Relaxed structures from a DFT study of SiH2Cl2 adsorbed on Si-terminated MnP-type RhSi(011) (axes b < a < c) precovered with 4.4 CH2CHCH2 per nm²

They can include metastable forms and reference structures, such as a clean host or a free molecule. Learned potentials proposed many of the starting structures, and made any amorphous part.

A slab (C21Cl2H37Rh48Si49), relaxed in rev-vdW-DF2 with the first 48 atoms held:
157
Lattice="13.2151 0 0 -5.5688 11.9845 0 0 0 27.5" pbc="T T F"
Si 12.645 1.027 6
Si 5.431 1.414 6
Si 7.949 4.023 6
Si 0.735 4.41 6
Si 3.253 7.019 6
Si 9.255 7.406 6
Si -1.443 10.016 6
Si 4.559 10.403 6
Rh 10.353 0.718 6.726
Rh 1.421 2.201 6.726
Rh 5.657 3.714 6.726
Rh 9.94 5.197 6.726
Rh 0.961 6.71 6.726
Rh 5.244 8.194 6.726
Rh -3.735 9.707 6.726
Rh 0.548 11.19 6.726
Rh 3.475 0.243 6.992
Rh 7.711 1.756 6.992
Rh -1.221 3.239 6.992
Rh 3.015 4.752 6.992
Rh 7.298 6.235 6.992
Rh -1.681 7.748 6.992
Rh 2.602 9.231 6.992
Rh 6.838 10.744 6.992
Si 3.701 2.543 7.718
Si 9.702 2.93 7.718
Si -0.995 5.539 7.718
Si 5.006 5.926 7.718
Si 7.524 8.535 7.718
Si 0.31 8.922 7.718
Si 2.828 11.531 7.718
Si -4.386 11.918 7.718
Si 0.161 2.173 8.795
Si 6.162 2.559 8.795
Si 8.68 5.169 8.795
Si 1.466 5.556 8.795
Si 3.984 8.165 8.795
Si -3.23 8.552 8.795
Si -0.712 11.161 8.795
Si 5.289 11.548 8.795
Rh 6.848 0.35 9.521
Rh 11.084 1.863 9.521
Rh 2.152 3.346 9.521
Rh 6.388 4.859 9.521
Rh -2.544 6.343 9.521
Rh 1.692 7.856 9.521
Rh 5.975 9.339 9.521
Rh -3.004 10.852 9.521
Rh 4.247 1.408 9.739
Rh -0.446 4.415 9.746
Rh 3.742 5.937 9.695
Rh -0.955 8.919 9.727
Rh 3.364 10.381 9.706
Rh 7.563 11.927 9.706
Rh 8.454 2.958 9.756
Rh 8.046 7.376 9.751
Si 4.409 3.73 10.438
Si 9.107 0.73 10.463
Si 1.929 1.088 10.475
Si 10.487 4.074 10.498
Si 5.766 7.068 10.496
Si 8.237 9.716 10.461
Si 1.076 10.061 10.462
Si -0.26 6.704 10.55
Si 9.492 6.397 11.649
Si 5.653 0.373 11.72
Si 11.625 0.833 11.708
Si 0.921 3.419 11.718
Si 6.907 3.771 11.685
Si 2.226 6.79 11.678
Si 4.776 9.398 11.683
Si -2.467 9.776 11.727
Rh 3 4.543 12.132
Rh 3.289 0.141 12.161
Rh 7.697 1.54 12.207
Rh -1.418 3.179 12.239
Rh -1.681 7.564 12.249
Rh 2.439 9.149 12.175
Rh 6.842 10.592 12.166
Rh 0.675 1.138 12.445
Rh 4.962 2.526 12.409
Rh 7.18 6.108 12.39
Rh 4.509 7.111 12.421
Rh 8.785 8.576 12.403
Rh -0.204 10.111 12.407
Rh 4.114 11.571 12.385
Rh 9.118 4.103 12.485
Rh 0.317 5.568 12.627
Si 2.691 2.292 13.223
Si 5.137 4.907 13.223
Si 9.908 1.888 13.298
Si -1.992 5.329 13.262
Si 0.534 8.006 13.274
Si 6.465 8.389 13.254
Si -4.192 10.906 13.277
Si 1.842 11.269 13.284
C 8.017 6.102 14.441
C 8.944 4.985 14.525
H 2.347 5.878 14.537
H 8.511 7.066 14.632
C 4.794 2.806 14.697
H 5.524 1.993 14.775
H 0.864 3.911 14.82
C 1.287 6.031 14.771
H 12.069 0.369 14.937
H 8.498 4.042 14.883
C 0.469 4.923 14.903
C 3.385 2.438 15.028
C 5.28 4.169 15.01
C 10.353 5.269 14.973
H 7.102 6.001 15.035
H 3.911 8.529 15.019
C 0.87 7.433 15.084
C 6.097 8.715 15.129
C 10.261 1.593 15.184
H 6.078 9.818 15.197
H -1.819 10.219 15.183
C -3.935 10.824 15.193
C 1.806 11.121 15.214
H 6.335 4.168 15.324
H -0.475 5.021 15.437
H 1.232 10.21 15.446
H 9.619 0.745 15.469
C 11.686 1.258 15.458
H 3.33 1.444 15.5
H 10.765 4.412 15.528
H 2.867 10.905 15.452
H -3.75 11.872 15.491
H 2.87 3.188 15.648
H -2.768 6.187 15.575
H 1.653 8.011 15.593
C 4.79 8.148 15.56
C -2.8 9.953 15.601
H 4.668 4.721 15.738
H -0.065 7.467 15.667
H -4.877 10.501 15.665
H 9.937 2.466 15.776
H 6.925 8.358 15.764
H 7.425 1.227 15.917
C 6.878 0.281 16.02
C -0.702 1.936 16.262
H 0.333 1.621 16.411
C -2.897 8.882 16.399
C 4.613 7.233 16.523
H -2.021 8.283 16.656
C 5.826 0.231 16.85
H -1.032 2.82 16.815
H 3.62 6.857 16.781
H -3.849 8.58 16.844
H -0.319 11.296 16.989
H 5.454 6.842 17.103
H 5.502 1.108 17.412
H 2.297 9.403 17.681
Cl 4.658 11.079 17.9
Si 3.107 10.028 18.751
H 2.332 10.956 19.607
Cl 3.855 8.53 19.95

A slab (C21Cl2H37Rh48Si49), relaxed in rev-vdW-DF2 with the first 48 atoms held:
157
Lattice="13.2151 0 0 -5.5688 11.9845 0 0 0 27.5" pbc="T T F"
Si 12.645 1.027 6
Si 5.431 1.414 6
Si 7.949 4.023 6
Si 0.735 4.41 6
Si 3.253 7.019 6
Si 9.255 7.406 6
Si -1.443 10.016 6
Si 4.559 10.403 6
Rh 10.353 0.718 6.726
Rh 1.421 2.201 6.726
Rh 5.657 3.714 6.726
Rh 9.94 5.197 6.726
Rh 0.961 6.71 6.726
Rh 5.244 8.194 6.726
Rh -3.735 9.707 6.726
Rh 0.548 11.19 6.726
Rh 3.475 0.243 6.992
Rh 7.711 1.756 6.992
Rh -1.221 3.239 6.992
Rh 3.015 4.752 6.992
Rh 7.298 6.235 6.992
Rh -1.681 7.748 6.992
Rh 2.602 9.231 6.992
Rh 6.838 10.744 6.992
Si 3.701 2.543 7.718
Si 9.702 2.93 7.718
Si -0.995 5.539 7.718
Si 5.006 5.926 7.718
Si 7.524 8.535 7.718
Si 0.31 8.922 7.718
Si 2.828 11.531 7.718
Si -4.386 11.918 7.718
Si 0.161 2.173 8.795
Si 6.162 2.559 8.795
Si 8.68 5.169 8.795
Si 1.466 5.556 8.795
Si 3.984 8.165 8.795
Si -3.23 8.552 8.795
Si -0.712 11.161 8.795
Si 5.289 11.548 8.795
Rh 6.848 0.35 9.521
Rh 11.084 1.863 9.521
Rh 2.152 3.346 9.521
Rh 6.388 4.859 9.521
Rh -2.544 6.343 9.521
Rh 1.692 7.856 9.521
Rh 5.975 9.339 9.521
Rh -3.004 10.852 9.521
Rh 4.247 1.408 9.739
Rh -0.446 4.415 9.746
Rh 3.742 5.937 9.694
Rh -0.955 8.919 9.727
Rh 3.364 10.381 9.707
Rh 7.563 11.927 9.706
Rh 8.453 2.957 9.756
Rh 8.046 7.376 9.75
Si 4.409 3.73 10.437
Si 9.106 0.729 10.465
Si 1.929 1.088 10.476
Si 10.486 4.073 10.497
Si -0.26 6.704 10.55
Si 5.765 7.068 10.494
Si 8.237 9.716 10.461
Si 1.076 10.061 10.463
Si 9.492 6.396 11.647
Si 5.654 0.373 11.724
Si 11.623 0.831 11.709
Si 0.919 3.418 11.718
Si 6.906 3.769 11.684
Si 2.224 6.791 11.68
Si 4.775 9.399 11.683
Si -2.467 9.777 11.725
Rh 2.997 4.545 12.128
Rh 3.29 0.142 12.162
Rh 7.696 1.538 12.21
Rh -1.419 3.176 12.237
Rh -1.682 7.564 12.247
Rh 2.439 9.149 12.177
Rh 6.842 10.591 12.166
Rh 0.674 1.137 12.446
Rh 4.959 2.529 12.409
Rh 7.179 6.106 12.384
Rh 4.508 7.113 12.42
Rh 8.786 8.576 12.402
Rh -0.205 10.111 12.408
Rh 4.113 11.57 12.387
Rh 9.116 4.099 12.481
Rh 0.315 5.569 12.627
Si 2.687 2.295 13.22
Si 5.133 4.91 13.217
Si 6.466 8.387 13.25
Si 9.908 1.885 13.303
Si -1.993 5.326 13.256
Si 0.532 8.006 13.276
Si -4.189 10.905 13.277
Si 1.843 11.262 13.294
C 8.011 6.099 14.434
C 8.939 4.981 14.515
H 2.338 5.879 14.544
H 8.506 7.062 14.63
C 4.781 2.824 14.699
H 5.51 2.009 14.77
H 0.852 3.913 14.825
C 1.278 6.033 14.777
H 8.493 4.039 14.875
C 0.458 4.925 14.908
H 12.046 0.336 14.956
C 3.373 2.455 15.027
C 5.27 4.185 15.009
C 10.346 5.266 14.963
H 7.094 5.996 15.024
C 0.859 7.435 15.088
H 3.938 8.541 15.079
C 6.126 8.72 15.13
C 10.258 1.594 15.192
H 6.11 9.823 15.186
H -1.85 10.056 15.158
C -3.914 10.821 15.191
C 1.795 11.134 15.227
H 6.322 4.181 15.329
H -0.486 5.025 15.441
H 9.598 0.762 15.484
C 11.678 1.237 15.465
H 3.32 1.465 15.506
H 10.76 4.413 15.521
H 1.234 10.219 15.473
H 2.855 10.945 15.492
H -3.652 11.855 15.475
H 2.853 3.208 15.64
H -2.773 6.187 15.56
H 1.64 8.013 15.601
C 4.829 8.159 15.597
C -2.839 9.879 15.603
H 4.655 4.743 15.731
H -0.078 7.469 15.667
H 6.97 8.368 15.746
H -4.872 10.571 15.678
H 9.952 2.478 15.776
H 7.362 1.258 15.866
C 6.826 0.308 15.987
C -0.694 1.919 16.251
H 0.337 1.592 16.397
C -2.996 8.847 16.443
C 4.673 7.246 16.564
H -2.164 8.192 16.709
C 5.753 0.267 16.787
H -1.009 2.818 16.788
H 3.686 6.876 16.85
H -3.961 8.639 16.915
H -0.378 11.328 16.944
H 5.53 6.845 17.115
H 5.403 1.156 17.315
H 8.346 6.261 17.409
Cl 7.954 3.438 17.88
Si 8.682 5.273 18.461
Cl 10.729 5.188 18.657
H 8.102 5.604 19.783

A slab (C21Cl2H37Rh48Si49), relaxed in rev-vdW-DF2 with the first 48 atoms held:
157
Lattice="13.2151 0 0 -5.5688 11.9845 0 0 0 27.5" pbc="T T F"
Si 12.645 1.027 6
Si 5.431 1.414 6
Si 7.949 4.023 6
Si 0.735 4.41 6
Si 3.253 7.019 6
Si 9.255 7.406 6
Si -1.443 10.016 6
Si 4.559 10.403 6
Rh 10.353 0.718 6.726
Rh 1.421 2.201 6.726
Rh 5.657 3.714 6.726
Rh 9.94 5.197 6.726
Rh 0.961 6.71 6.726
Rh 5.244 8.194 6.726
Rh -3.735 9.707 6.726
Rh 0.548 11.19 6.726
Rh 3.475 0.243 6.992
Rh 7.711 1.756 6.992
Rh -1.221 3.239 6.992
Rh 3.015 4.752 6.992
Rh 7.298 6.235 6.992
Rh -1.681 7.748 6.992
Rh 2.602 9.231 6.992
Rh 6.838 10.744 6.992
Si 3.701 2.543 7.718
Si 9.702 2.93 7.718
Si -0.995 5.539 7.718
Si 5.006 5.926 7.718
Si 7.524 8.535 7.718
Si 0.31 8.922 7.718
Si 2.828 11.531 7.718
Si -4.386 11.918 7.718
Si 0.161 2.173 8.795
Si 6.162 2.559 8.795
Si 8.68 5.169 8.795
Si 1.466 5.556 8.795
Si 3.984 8.165 8.795
Si -3.23 8.552 8.795
Si -0.712 11.161 8.795
Si 5.289 11.548 8.795
Rh 6.848 0.35 9.521
Rh 11.084 1.863 9.521
Rh 2.152 3.346 9.521
Rh 6.388 4.859 9.521
Rh -2.544 6.343 9.521
Rh 1.692 7.856 9.521
Rh 5.975 9.339 9.521
Rh -3.004 10.852 9.521
Rh 4.247 1.408 9.739
Rh -0.446 4.415 9.746
Rh 3.742 5.937 9.694
Rh -0.955 8.919 9.728
Rh 3.364 10.381 9.707
Rh 7.563 11.927 9.705
Rh 8.454 2.958 9.756
Rh 8.046 7.376 9.75
Si 4.409 3.73 10.438
Si 9.106 0.73 10.463
Si 1.929 1.088 10.475
Si 10.487 4.074 10.496
Si 5.766 7.068 10.495
Si 8.238 9.716 10.46
Si 1.076 10.061 10.464
Si -0.26 6.704 10.551
Si 9.493 6.396 11.648
Si 5.653 0.372 11.723
Si 11.623 0.832 11.708
Si 0.92 3.419 11.718
Si 6.906 3.77 11.685
Si 2.224 6.792 11.679
Si 4.775 9.399 11.684
Si -2.466 9.777 11.726
Rh 2.998 4.544 12.129
Rh 3.289 0.142 12.162
Rh 7.695 1.539 12.206
Rh -1.419 3.178 12.237
Rh -1.681 7.564 12.25
Rh 2.439 9.15 12.178
Rh 6.841 10.592 12.165
Rh 0.674 1.138 12.444
Rh 4.96 2.529 12.41
Rh 7.18 6.106 12.387
Rh 4.509 7.112 12.42
Rh 8.787 8.576 12.401
Rh -0.204 10.111 12.409
Rh 4.112 11.571 12.386
Rh 9.116 4.102 12.482
Rh 0.316 5.568 12.628
Si 2.688 2.294 13.221
Si 5.135 4.91 13.22
Si 6.47 8.384 13.247
Si 9.905 1.891 13.293
Si -1.992 5.327 13.262
Si 0.533 8.006 13.277
Si -4.192 10.907 13.275
Si 1.841 11.266 13.295
C 8.018 6.097 14.437
C 8.943 4.977 14.523
H 2.342 5.875 14.542
H 8.516 7.059 14.626
C 4.783 2.82 14.702
H 5.514 2.007 14.774
H 0.858 3.908 14.823
C 1.281 6.029 14.774
H 12.018 0.33 14.922
H 8.494 4.037 14.883
C 0.463 4.92 14.906
C 3.376 2.449 15.028
C 5.269 4.183 15.013
C 10.351 5.26 14.973
H 7.104 5.999 15.031
H 3.933 8.578 15.043
C 0.864 7.431 15.087
C 6.125 8.717 15.124
C 10.24 1.597 15.18
H 6.134 9.821 15.181
H -1.839 10.142 15.181
C -3.931 10.822 15.191
C 1.789 11.133 15.228
H 6.321 4.183 15.334
H -0.481 5.018 15.44
H 9.565 0.772 15.457
C 11.652 1.216 15.46
H 3.325 1.455 15.502
H 10.764 4.402 15.525
H 1.224 10.218 15.467
H 2.847 10.932 15.489
H -3.708 11.864 15.485
H 2.856 3.197 15.645
H -2.771 6.176 15.578
H 1.647 8.008 15.6
C 4.81 8.183 15.576
C -2.827 9.913 15.603
H 4.652 4.74 15.734
H -0.071 7.466 15.668
H 6.954 8.344 15.749
H -4.883 10.534 15.667
H 9.941 2.477 15.773
H 7.374 1.248 15.908
C 6.83 0.299 16.007
C -0.723 1.859 16.282
H 0.305 1.518 16.425
C -2.958 8.855 16.413
C 4.628 7.283 16.551
H -2.102 8.231 16.676
C 5.759 0.25 16.81
H -1.035 2.741 16.849
H 3.63 6.936 16.831
H -3.919 8.591 16.864
H 4.747 10.949 16.917
H -0.375 11.31 16.953
H 5.469 6.877 17.12
H 5.419 1.129 17.36
Si 5.088 11.287 18.317
H 6.543 11.421 18.557
Cl 9.721 1.067 18.819
Cl 4.372 9.781 19.524

A slab (C21Cl2H37Rh48Si49), relaxed in rev-vdW-DF2 with the first 48 atoms held:
157
Lattice="13.2151 0 0 -5.5688 11.9845 0 0 0 27.5" pbc="T T F"
Si 12.645 1.027 6
Si 5.431 1.414 6
Si 7.949 4.023 6
Si 0.735 4.41 6
Si 3.253 7.019 6
Si 9.255 7.406 6
Si -1.443 10.016 6
Si 4.559 10.403 6
Rh 10.353 0.718 6.726
Rh 1.421 2.201 6.726
Rh 5.657 3.714 6.726
Rh 9.94 5.197 6.726
Rh 0.961 6.71 6.726
Rh 5.244 8.194 6.726
Rh -3.735 9.707 6.726
Rh 0.548 11.19 6.726
Rh 3.475 0.243 6.992
Rh 7.711 1.756 6.992
Rh -1.221 3.239 6.992
Rh 3.015 4.752 6.992
Rh 7.298 6.235 6.992
Rh -1.681 7.748 6.992
Rh 2.602 9.231 6.992
Rh 6.838 10.744 6.992
Si 3.701 2.543 7.718
Si 9.702 2.93 7.718
Si -0.995 5.539 7.718
Si 5.006 5.926 7.718
Si 7.524 8.535 7.718
Si 0.31 8.922 7.718
Si 2.828 11.531 7.718
Si -4.386 11.918 7.718
Si 0.161 2.173 8.795
Si 6.162 2.559 8.795
Si 8.68 5.169 8.795
Si 1.466 5.556 8.795
Si 3.984 8.165 8.795
Si -3.23 8.552 8.795
Si -0.712 11.161 8.795
Si 5.289 11.548 8.795
Rh 6.848 0.35 9.521
Rh 11.084 1.863 9.521
Rh 2.152 3.346 9.521
Rh 6.388 4.859 9.521
Rh -2.544 6.343 9.521
Rh 1.692 7.856 9.521
Rh 5.975 9.339 9.521
Rh -3.004 10.852 9.521
Rh 4.247 1.408 9.738
Rh -0.446 4.415 9.746
Rh 3.742 5.937 9.694
Rh -0.955 8.919 9.727
Rh 3.364 10.381 9.707
Rh 7.563 11.927 9.706
Rh 8.453 2.957 9.756
Rh 8.046 7.376 9.75
Si 4.409 3.73 10.437
Si 9.106 0.729 10.465
Si 1.929 1.088 10.475
Si 10.486 4.073 10.497
Si 5.765 7.068 10.494
Si 8.238 9.716 10.46
Si 1.076 10.061 10.463
Si -0.26 6.704 10.55
Si 9.492 6.396 11.647
Si 5.655 0.373 11.724
Si 11.623 0.832 11.709
Si 0.919 3.419 11.718
Si 6.907 3.769 11.685
Si 2.225 6.792 11.679
Si 4.775 9.4 11.683
Si -2.466 9.777 11.726
Rh 2.998 4.545 12.128
Rh 3.29 0.142 12.161
Rh 7.697 1.538 12.21
Rh -1.418 3.177 12.238
Rh -1.681 7.564 12.248
Rh 2.439 9.15 12.177
Rh 6.842 10.591 12.166
Rh 0.674 1.138 12.444
Rh 4.96 2.529 12.409
Rh 7.18 6.107 12.384
Rh 4.509 7.113 12.42
Rh 8.787 8.576 12.402
Rh -0.204 10.112 12.408
Rh 4.113 11.571 12.388
Rh 9.117 4.099 12.482
Rh 0.316 5.569 12.627
Si 2.688 2.294 13.22
Si 5.134 4.91 13.218
Si 6.467 8.387 13.25
Si 9.909 1.885 13.304
Si -1.992 5.327 13.257
Si 0.533 8.006 13.276
Si -4.189 10.906 13.275
Si 1.843 11.263 13.294
C 8.012 6.1 14.433
C 8.941 4.982 14.516
H 2.342 5.878 14.543
H 8.507 7.063 14.628
C 4.782 2.822 14.698
H 5.513 2.009 14.769
H 0.853 3.913 14.825
C 1.282 6.033 14.776
H 8.495 4.041 14.877
C 0.461 4.927 14.908
H 12.082 0.379 14.951
C 3.375 2.452 15.027
C 5.27 4.184 15.009
C 10.348 5.267 14.965
H 7.096 5.997 15.024
C 0.865 7.436 15.087
H 3.938 8.546 15.077
C 6.127 8.719 15.13
C 10.263 1.592 15.191
H 6.114 9.822 15.188
H -1.82 10.18 15.178
C -3.924 10.827 15.191
C 1.795 11.14 15.228
H 6.322 4.18 15.329
H -0.483 5.027 15.44
H 9.621 0.742 15.477
C 11.689 1.264 15.469
H 3.323 1.459 15.503
H 10.762 4.414 15.523
H 1.22 10.234 15.48
H 2.852 10.934 15.49
H -3.718 11.873 15.482
H 2.855 3.202 15.642
H -2.77 6.189 15.561
H 1.647 8.015 15.598
C 4.827 8.16 15.595
C -2.805 9.937 15.601
H 4.655 4.74 15.732
H -0.071 7.47 15.668
H 6.969 8.364 15.747
H -4.87 10.525 15.67
H 7.393 1.269 15.847
H 9.934 2.464 15.781
C 6.851 0.325 15.987
C -0.707 1.953 16.274
H 0.331 1.647 16.425
C -2.919 8.876 16.41
C 4.668 7.245 16.56
H -2.058 8.258 16.673
C 5.792 0.303 16.807
H -1.047 2.836 16.823
H 3.68 6.877 16.844
H -3.879 8.603 16.859
H -0.345 11.37 16.984
H 5.523 6.84 17.11
H 5.46 1.2 17.333
H 8.34 6.298 17.403
Cl 7.973 3.472 17.881
Si 8.683 5.316 18.459
Cl 10.729 5.25 18.661
H 8.095 5.646 19.778

A slab (C21Cl2H37Rh48Si49), relaxed in rev-vdW-DF2 with the first 48 atoms held:
157
Lattice="13.2151 0 0 -5.5688 11.9845 0 0 0 27.5" pbc="T T F"
Si 12.645 1.027 6
Si 5.431 1.414 6
Si 7.949 4.023 6
Si 0.735 4.41 6
Si 3.253 7.019 6
Si 9.255 7.406 6
Si -1.443 10.016 6
Si 4.559 10.403 6
Rh 10.353 0.718 6.726
Rh 1.421 2.201 6.726
Rh 5.657 3.714 6.726
Rh 9.94 5.197 6.726
Rh 0.961 6.71 6.726
Rh 5.244 8.194 6.726
Rh -3.735 9.707 6.726
Rh 0.548 11.19 6.726
Rh 3.475 0.243 6.992
Rh 7.711 1.756 6.992
Rh -1.221 3.239 6.992
Rh 3.015 4.752 6.992
Rh 7.298 6.235 6.992
Rh -1.681 7.748 6.992
Rh 2.602 9.231 6.992
Rh 6.838 10.744 6.992
Si 3.701 2.543 7.718
Si 9.702 2.93 7.718
Si -0.995 5.539 7.718
Si 5.006 5.926 7.718
Si 7.524 8.535 7.718
Si 0.31 8.922 7.718
Si 2.828 11.531 7.718
Si -4.386 11.918 7.718
Si 0.161 2.173 8.795
Si 6.162 2.559 8.795
Si 8.68 5.169 8.795
Si 1.466 5.556 8.795
Si 3.984 8.165 8.795
Si -3.23 8.552 8.795
Si -0.712 11.161 8.795
Si 5.289 11.548 8.795
Rh 6.848 0.35 9.521
Rh 11.084 1.863 9.521
Rh 2.152 3.346 9.521
Rh 6.388 4.859 9.521
Rh -2.544 6.343 9.521
Rh 1.692 7.856 9.521
Rh 5.975 9.339 9.521
Rh -3.004 10.852 9.521
Rh 4.242 1.407 9.743
Rh -0.446 4.416 9.741
Rh 3.742 5.937 9.697
Rh 8.047 7.377 9.748
Rh -0.953 8.918 9.729
Rh 3.367 10.383 9.707
Rh 7.565 11.93 9.714
Rh 8.455 2.959 9.755
Si 4.407 3.729 10.436
Si 9.109 0.73 10.456
Si 1.908 1.094 10.517
Si 10.487 4.078 10.489
Si 5.766 7.07 10.492
Si 8.233 9.719 10.467
Si 1.078 10.061 10.459
Si -0.256 6.7 10.554
Si 9.497 6.398 11.645
Si 5.649 0.371 11.716
Si 11.647 0.831 11.698
Si 0.924 3.404 11.723
Si 6.907 3.772 11.683
Si 2.23 6.788 11.675
Si 4.791 9.401 11.686
Si -2.459 9.773 11.707
Rh 3.002 4.539 12.135
Rh 3.292 0.142 12.172
Rh 7.695 1.539 12.198
Rh -1.418 3.19 12.229
Rh 2.449 9.152 12.169
Rh 6.859 10.59 12.192
Rh -1.672 7.564 12.251
Rh 4.967 2.526 12.407
Rh 7.18 6.109 12.384
Rh 4.511 7.112 12.419
Rh 8.794 8.57 12.398
Rh -0.199 10.111 12.407
Rh 4.125 11.574 12.378
Rh 0.675 1.13 12.541
Rh 9.118 4.109 12.477
Rh 0.325 5.568 12.637
Si 9.892 1.891 13.25
Si 2.709 2.301 13.237
Si 5.139 4.91 13.219
Si -1.991 5.336 13.263
Si 0.545 8.009 13.267
Si 6.474 8.381 13.252
Si -4.139 10.872 13.301
Si 1.851 11.267 13.274
C 8.005 6.109 14.433
C 8.937 4.995 14.515
H 2.376 5.9 14.528
H 8.5 7.072 14.627
C 4.813 2.807 14.701
H 5.546 1.997 14.776
H 0.912 3.943 14.841
C 1.318 6.057 14.77
H 8.495 4.052 14.877
C 0.501 4.95 14.917
C 3.408 2.436 15.043
C 5.293 4.173 15.007
C 10.341 5.293 14.972
H 7.093 6.006 15.031
H 3.931 8.507 15.03
H -1.683 9.919 15.037
C 10.36 1.646 15.127
C 0.902 7.459 15.078
C 6.114 8.708 15.129
H 6.085 9.812 15.186
C -3.75 10.671 15.192
C 1.866 11.132 15.204
C -0.431 1.002 15.331
C 11.803 1.926 15.263
H -1.119 2.977 15.258
H 6.349 4.178 15.315
H 10.104 0.619 15.425
H 2.933 10.914 15.413
H 6.982 11.922 15.37
H 0.609 1.3 15.475
H 3.357 1.439 15.509
H -0.437 5.057 15.461
H -2.795 6.235 15.538
C -2.647 9.733 15.532
H 1.29 10.229 15.462
H -3.478 11.688 15.526
H 10.736 4.467 15.58
H 1.693 8.043 15.569
C 4.813 8.137 15.572
H 9.749 2.347 15.722
H 2.9 3.182 15.674
H 4.683 4.723 15.738
H -0.022 7.495 15.676
H -4.672 10.383 15.723
H 6.95 8.366 15.763
H 7.539 1.238 15.893
C 6.97 0.306 16.008
C -2.751 8.718 16.399
C 4.645 7.233 16.547
H -1.898 8.08 16.639
C 5.92 0.285 16.841
H 3.655 6.853 16.811
H -3.687 8.505 16.924
H -0.245 11.363 16.984
H 5.49 6.852 17.127
H 5.615 1.172 17.399
H 2.398 9.463 17.663
Cl 4.794 11.091 17.878
Si 3.211 10.085 18.732
H 2.455 11.044 19.568
Cl 3.923 8.592 19.957
